Simulation summary

## hcp Ti
PBEsol + Boltzmann transport with electron-phonon scattering results
remark: the lattice has imaginary phonons at 295 K in one or more functionals
electron-phonon resistivity at 295 K along [100]: 49.1 μΩ cm
c-axis phonon-limited resistivity at 295 K: 47.2 μΩ cm
electron-phonon resistivity ρe-ph at 295 K (inverse of the orientationally averaged conductivity): 48.5 μΩ cm
phonon-limited electron mean free path at 295 K, calculated as ρλ divided by the phonon-limited resistivity: 2.33 nm

## AuCu3-type Pd₃Sc
RPBE + Boltzmann transport results
remark: the same calculation in r2SCAN missed its lab check
resistivity due to electron-phonon scattering at 295 K: 12.5 μΩ cm
resistivity due to electron-phonon scattering at 373 K: 15.6 μΩ cm
resistivity due to electron-phonon scattering at 673 K: 25.6 μΩ cm

## L12 NbZn3 [Pm-3m]
r²SCAN + Boltzmann transport with electron-phonon scattering results
remark: this method missed its lab check
resistivity due to electron-phonon scattering at 295 K: 11.5 μΩ cm
phonon-limited electron mean free path at 295 K, calculated as ρλ divided by the phonon-limited resistivity: 13.0 nm

## HfNi₂Si₂ [I4/mmm]
PBEsol + Boltzmann transport results
remark: the same calculation in r2SCAN missed its lab check
electron-phonon resistivity at 295 K along [100]: 15.1 μΩ cm
c-axis phonon-limited resistivity at 295 K: 8.38 μΩ cm
average electrical resistivity over crystal directions at 295 K, phonon scattering only: 11.9 μΩ cm

## MgHg [Pm-3m]
PBEsol + Boltzmann transport with electron-phonon scattering results
remark: the same calculation in r2SCAN missed its lab check; the phonons aren't converged
resistivity due to electron-phonon scattering at 295 K: 6.05 μΩ cm
phonon-limited electron mean free path at 295 K, calculated as ρλ divided by the phonon-limited resistivity: 12.9 nm

## Ag₂Ge₂Sr [I4/mmm]
r²SCAN+SOC + Boltzmann transport results
remark: the same calculation in r2SCAN missed its lab check
electron-phonon resistivity at 295 K along [100]: 15.8 μΩ cm
c-axis phonon-limited resistivity at 295 K: 9.21 μΩ cm
average electrical resistivity over crystal directions at 295 K, phonon scattering only: 12.8 μΩ cm

## Pd₂Ta [Immm], axes a < b < c
r²SCAN + Boltzmann transport with electron-phonon scattering results
remark: this method missed its lab check
electron-phonon resistivity at 295 K along [100]: 13.3 μΩ cm
phonon-limited electrical resistivity along b at 295 K: 12.0 μΩ cm
c-axis phonon-limited resistivity at 295 K: 30.1 μΩ cm
electron-phonon resistivity ρe-ph at 295 K (inverse of the orientationally averaged conductivity): 15.7 μΩ cm
phonon-limited electron mean free path at 295 K, calculated as ρλ divided by the phonon-limited resistivity: 6.16 nm

## BiLi [P4/mmm]
RPBE + Boltzmann transport with electron-phonon scattering results
remark: the same calculation in r2SCAN missed its lab check
electron-phonon resistivity at 295 K along [100]: 10.4 μΩ cm
c-axis phonon-limited resistivity at 295 K: 23.6 μΩ cm
electron-phonon resistivity ρe-ph at 295 K (inverse of the orientationally averaged conductivity): 12.7 μΩ cm
phonon-limited electron mean free path at 295 K, calculated as ρλ divided by the phonon-limited resistivity: 7.92 nm

## Ru2NbAl [Fm-3m]
r²SCAN + Boltzmann transport with electron-phonon scattering results
remark: this method missed its lab check; its Fermi surface is small, so slight doping could change this greatly; it has a gap, or nearly one, in some functional, so may be no metal
resistivity due to electron-phonon scattering at 295 K: 48.9 μΩ cm
phonon-limited electron mean free path at 295 K, calculated as ρλ divided by the phonon-limited resistivity: 45.5 nm

## Ir₂Si₂Y [I4/mmm]
RPBE + Boltzmann transport results
remark: the same calculation in r2SCAN missed its lab check
electron-phonon resistivity at 295 K along [100]: 27.7 μΩ cm
c-axis phonon-limited resistivity at 295 K: 12.1 μΩ cm
average electrical resistivity over crystal directions at 295 K, phonon scattering only: 19.4 μΩ cm

## LaNi₂Si [R3̄m]
r²SCAN+SOC + Boltzmann transport results
remark: the same calculation in r2SCAN missed its lab check
electron-phonon resistivity at 295 K along [100]: 12.3 μΩ cm
c-axis phonon-limited resistivity at 295 K: 47.3 μΩ cm
average electrical resistivity over crystal directions at 295 K, phonon scattering only: 16.3 μΩ cm

## MgSr [Pm3̄m]
PBEsol + Boltzmann transport with electron-phonon scattering results
remark: the same calculation in r2SCAN missed its lab check
resistivity due to electron-phonon scattering at 295 K: 21.5 μΩ cm
phonon-limited electron mean free path at 295 K, calculated as ρλ divided by the phonon-limited resistivity: 7.40 nm

## FeB-type HfSi
RPBE + Boltzmann transport results
remark: the same calculation in r2SCAN missed its lab check
electron-phonon resistivity at 295 K along [100]: 20.9 μΩ cm
phonon-limited electrical resistivity along b at 295 K: 19.3 μΩ cm
c-axis phonon-limited resistivity at 295 K: 20.8 μΩ cm
average electrical resistivity over crystal directions at 295 K, phonon scattering only: 20.3 μΩ cm

## RhTi₂ [I4/mmm]
PBEsol + Boltzmann transport with electron-phonon scattering results
remark: the same calculation in r2SCAN missed its lab check
electron-phonon resistivity at 295 K along [100]: 8.13 μΩ cm
c-axis phonon-limited resistivity at 295 K: 14.4 μΩ cm
electron-phonon resistivity ρe-ph at 295 K (inverse of the orientationally averaged conductivity): 9.52 μΩ cm
phonon-limited electron mean free path at 295 K, calculated as ρλ divided by the phonon-limited resistivity: 14.9 nm

## half-Heusler NiSbZn
PBEsol + Boltzmann transport with electron-phonon scattering results
remark: the same calculation in r2SCAN missed its lab check
resistivity due to electron-phonon scattering at 295 K: 7.64 μΩ cm
phonon-limited electron mean free path at 295 K, calculated as ρλ divided by the phonon-limited resistivity: 12.8 nm

## AlB2-type B₂Nb [P6/mmm]
RPBE + Boltzmann transport with electron-phonon scattering results
remark: the same calculation in r2SCAN missed its lab check
electron-phonon resistivity at 295 K along [100]: 9.91 μΩ cm
c-axis phonon-limited resistivity at 295 K: 9.85 μΩ cm
electron-phonon resistivity ρe-ph at 295 K (inverse of the orientationally averaged conductivity): 9.89 μΩ cm
phonon-limited electron mean free path at 295 K, calculated as ρλ divided by the phonon-limited resistivity: 6.19 nm

## Al₂Pd [Fm3̄m]
r²SCAN + Boltzmann transport with electron-phonon scattering results
remark: this method missed its lab check
resistivity due to electron-phonon scattering at 295 K: 6.28 μΩ cm
phonon-limited electron mean free path at 295 K, calculated as ρλ divided by the phonon-limited resistivity: 12.5 nm

## D022 Al₃Nb
PBEsol + Boltzmann transport with electron-phonon scattering results
remark: the same calculation in r2SCAN missed its lab check
electron-phonon resistivity at 295 K along [100]: 23.5 μΩ cm
c-axis phonon-limited resistivity at 295 K: 19.4 μΩ cm
electron-phonon resistivity ρe-ph at 295 K (inverse of the orientationally averaged conductivity): 22.0 μΩ cm
phonon-limited electron mean free path at 295 K, calculated as ρλ divided by the phonon-limited resistivity: 32.4 nm

## tetragonal BW
r²SCAN + Boltzmann transport with electron-phonon scattering results
remark: this method missed its lab check
electron-phonon resistivity at 295 K along [100]: 13.3 μΩ cm
c-axis phonon-limited resistivity at 295 K: 18.3 μΩ cm
electron-phonon resistivity ρe-ph at 295 K (inverse of the orientationally averaged conductivity): 14.6 μΩ cm
phonon-limited electron mean free path at 295 K, calculated as ρλ divided by the phonon-limited resistivity: 7.22 nm

## Al₆Re [Cmcm]
PBEsol + Boltzmann transport results
remark: the same calculation in r2SCAN missed its lab check
electron-phonon resistivity at 295 K along [100]: 79.8 μΩ cm
phonon-limited electrical resistivity along b at 295 K: 37.4 μΩ cm
c-axis phonon-limited resistivity at 295 K: 39.7 μΩ cm
average electrical resistivity over crystal directions at 295 K, phonon scattering only: 46.6 μΩ cm

## C40 NbSi₂
PBEsol + Boltzmann transport results
remark: the same calculation in r2SCAN missed its lab check
electron-phonon resistivity at 295 K along [100]: 40.7 μΩ cm
c-axis phonon-limited resistivity at 295 K: 22.1 μΩ cm
average electrical resistivity over crystal directions at 295 K, phonon scattering only: 31.8 μΩ cm

## Cu3Au-type InZr₃
RPBE + Boltzmann transport with electron-phonon scattering results
remark: the same calculation in r2SCAN missed its lab check
resistivity due to electron-phonon scattering at 295 K: 33.1 μΩ cm
phonon-limited electron mean free path at 295 K, calculated as ρλ divided by the phonon-limited resistivity: 4.62 nm

## Ag₂GeLi [Fm3̄m]
RPBE + Boltzmann transport with electron-phonon scattering results
remark: the same calculation in r2SCAN missed its lab check
resistivity due to electron-phonon scattering at 295 K: 15.5 μΩ cm
phonon-limited electron mean free path at 295 K, calculated as ρλ divided by the phonon-limited resistivity: 8.44 nm

## B2 ScRh [Pm-3m]
PBEsol + Boltzmann transport with electron-phonon scattering results
remark: the same calculation in r2SCAN missed its lab check
resistivity due to electron-phonon scattering at 295 K: 3.56 μΩ cm
phonon-limited electron mean free path at 295 K, calculated as ρλ divided by the phonon-limited resistivity: 45.5 nm

## Pt2Mo-type VNi2 [Immm]
r²SCAN + Boltzmann transport results
remark: this method missed its lab check
electron-phonon resistivity at 295 K along [100]: 9.44 μΩ cm
phonon-limited electrical resistivity along b at 295 K: 13.2 μΩ cm
c-axis phonon-limited resistivity at 295 K: 41.8 μΩ cm
average electrical resistivity over crystal directions at 295 K, phonon scattering only: 14.6 μΩ cm

## CsCl-type RuSi
PBEsol + Boltzmann transport with electron-phonon scattering results
remark: the same calculation in r2SCAN missed its lab check; may not be converged
resistivity due to electron-phonon scattering at 295 K: 4.15 μΩ cm
phonon-limited electron mean free path at 295 K, calculated as ρλ divided by the phonon-limited resistivity: 40.3 nm

## CaCu5-type LaCu5 [P6/mmm]
RPBE + Boltzmann transport results
remark: the same calculation in r2SCAN missed its lab check
electron-phonon resistivity at 295 K along [100]: 34.8 μΩ cm
c-axis phonon-limited resistivity at 295 K: 14.1 μΩ cm
average electrical resistivity over crystal directions at 295 K, phonon scattering only: 23.4 μΩ cm

## AgInLi₂ [F4̄3m]
RPBE + Boltzmann transport results
remark: the same calculation in r2SCAN missed its lab check
resistivity due to electron-phonon scattering at 295 K: 9.73 μΩ cm
resistivity due to electron-phonon scattering at 373 K: 12.5 μΩ cm
resistivity due to electron-phonon scattering at 673 K: 23.0 μΩ cm

## L12 GeNi₃
PBEsol + Boltzmann transport with electron-phonon scattering results
remark: the same calculation in r2SCAN missed its lab check
resistivity due to electron-phonon scattering at 295 K: 35.1 μΩ cm
phonon-limited electron mean free path at 295 K, calculated as ρλ divided by the phonon-limited resistivity: 7.89 nm

## D022 Al₃Ti
PBEsol + Boltzmann transport with electron-phonon scattering results
remark: the same calculation in r2SCAN missed its lab check
electron-phonon resistivity at 295 K along [100]: 9.50 μΩ cm
c-axis phonon-limited resistivity at 295 K: 10.2 μΩ cm
electron-phonon resistivity ρe-ph at 295 K (inverse of the orientationally averaged conductivity): 9.74 μΩ cm
phonon-limited electron mean free path at 295 K, calculated as ρλ divided by the phonon-limited resistivity: 14.7 nm

## rock-salt LuS
RPBE + Boltzmann transport results
remark: the same calculation in r2SCAN missed its lab check; the phonons aren't converged; the mean free path is too short for Boltzmann transport to be reliable
resistivity due to electron-phonon scattering at 295 K: 34.7 μΩ cm
resistivity due to electron-phonon scattering at 373 K: 43.9 μΩ cm
resistivity due to electron-phonon scattering at 673 K: 77.2 μΩ cm

## BaAg5 [P6/mmm]
RPBE + Boltzmann transport results
remark: the same calculation in r2SCAN missed its lab check
electron-phonon resistivity at 295 K along [100]: 35.0 μΩ cm
c-axis phonon-limited resistivity at 295 K: 11.4 μΩ cm
average electrical resistivity over crystal directions at 295 K, phonon scattering only: 20.7 μΩ cm